vdW-DF-cx gives a neutral Hf monovacancy (site 1 of 2) in monoclinic Hf3GeO8 [P2/m] (24 atoms per supercell) a computed energy of the lowest unoccupied state relative to the highest occupied state of 0.000 eV. DFT (PBEsol) gives Zr substituting for Al in AgAlTe2 [I-42d] (1 in 10) a computed energy of the lowest unoccupied state relative to the highest occupied state of 0.106 eV. HSE06 hybrid DFT gives a substitutional C impurity at the Se site in hexagonal cadmium selenide (1 in every 18 substituted) a computed energy of the lowest unoccupied state relative to the highest occupied state of 0.806 eV, a net spin magnetic moment per cell of 2 μB and a largest single-site spin moment (m_max) of 0.644 μB. DFT (PBEsol) gives a neutral Si-on-Sn antisite defect (site 1 of 7) in triclinic ordered Sn0.4375Si0.0625Ge0.5 [P1] (32 atoms per supercell) a computed energy of the lowest unoccupied state relative to the highest occupied state of 0.000 eV. DFT (PBEsol) predicts that a neutral As monovacancy in monoclinic SnCaAs2O8 [C2/m] (48 atoms per supercell) has a computed energy of the lowest unoccupied state relative to the highest occupied state of 0.614 eV. r2SCAN meta-GGA predicts that substitutional S (site 1 of 2) in rhombohedral C (carbon) [R-3m] (1.92% S doping) has a computed energy of the lowest unoccupied state relative to the highest occupied state of 0.038 eV. rev-vdW-DF2 gives a substitutional As impurity at the Ge site (next to 3 Ge and 1 Sn) in trigonal Sn5Ge3Si4 [P3m1] (1 in every 9 substituted) a computed energy of the lowest unoccupied state relative to the highest occupied state of 0.000 eV. HSE06 hybrid DFT predicts that a substitutional Co impurity at the Ca site in perovskite calcium titanate [Pnma] (1 in every 8 substituted) has a computed energy of the lowest unoccupied state relative to the highest occupied state of 3.356 eV, a net spin magnetic moment per cell of 3 μB and a largest single-site spin moment (m_max) of 2.665 μB.